Simulation summary

| crystal | case | method | remark | E$_B$(Ru 3d5/2) (E$_F$ = 0, calibrated to one experimental line) [eV] | Ru 3d5/2 BE shift from the substrate signal [eV] |
|---|---|---|---|---|---|
| bare Ru(0001) surface | surface Ru atom (bonded to 9 Ru, and to N of the adsorbate; 0.1 Å above the adsorbate-free surface's top heavy atom; one of 2 alike) beside intact adsorbed Ta(NMe2)5, surface coverage 0.99 nm⁻² | PBEsol ΔSCF on r2SCAN+rVV10 geometries | its lab check passed, but had no case like this; at best metastable, as a reacted form is lower | 279.82 | -0.17 |